Computed values

formula & space group & case & functional & remark & energy to form one repeat length of step edge [meV] & step formation energy β per unit length [meV/Å] \\
\hline
RuAl & Pm-3m & step along [011] on the Al-ended (100) surface, unreconstructed, one layer high, from the vicinal (3 -1 1) surface with terraces 6.3 Å wide, lowest-energy edge termination in PBEsol at midway chemical potentials, whose least coordinated atom is Al with 6 neighbours, stoichiometric & r2SCAN+rVV10 on rescaled PBEsol geometries & this method missed its lab check & 1511 & 358.4 \\
Ru & P63/mmc & step along [1-210] (that of faces tilted towards (10-10)) on the (10-11) surface, unreconstructed, terrace ending in a close pair of planes, one layer high, from the vicinal (40-43) surface with terraces 18.2 Å wide, second lowest-energy edge termination in PBEsol, whose least coordinated atom is Ru with 6 neighbours & RPBE on rescaled PBEsol geometries & the same calculation in r2SCAN+rVV10 missed its lab check; depends on the convention for the terraces' area, here their perpendicular projection & 668 & 245.0 \\